With r²SCAN+rVV10, we obtain for Hg2Te [P-4m2] a volume of 31.1 Å³ per atom.
With r²SCAN, we obtain for AlFe2Se4 [P-3m1] a volume of 23.0 Å³ per atom.
With r²SCAN+rVV10, we obtain for YAu4P2F [P1] a volume of 18.1 Å³ per atom.
With r²SCAN+rVV10, we obtain for TaPd2Se4 [Pbam] a volume of 20.9 Å³ per atom.